{"formula": "β-Si3N4 (0001) with surface densities of 6.0 nm⁻² for NH2 and 6.0 nm⁻² for NH", "case": "N atom (in C6H20N4Ta; bonded to 2 C and Ta; one of 3 alike) of the adsorbed product of the step N-Ta(NMe2)4* + NH3 → N-Ta(NH2)(NMe2)3* + HNMe2 (earlier: Ta(NMe2)5 binds at N-H and loses NMe2 as HNMe2), surface coverage 0.67 nm⁻²", "xc": "r²SCAN on r²SCAN+rVV10 geometries", "remark": "the product may have lower forms", "ground-state Bader charge of N [e]": -1.23, "q_Bader(N) with the core hole (hole charge included) [e]": -1.18, "adsorbate Bader electron gain in the core-hole state (overstates charge transfer)": 0.15, "max–min spread in initial-state N 1s chemical shifts among like atoms [eV]": 0.11}